DFT results

- amorphous InGaZnO<sub>4</sub> surface with 6.9 OH groups per nm², band of the bend of OH bonded to Ga and In (the higher in wavenumber of 2 such; one mode per cell) at the reacting site after the step O-GaMe2* + H2O → O-GaMe(OH)* + CH4 (earlier: GaMe3 binds at O-H and loses Me as CH4), 1.2 nm² cell: r2SCAN+rVV10 (remark: not checked against measurements; one small patch, and a learned potential made the glass; the product may have lower forms) infrared intensity (per cell, field normal to the surface) 10 km/mol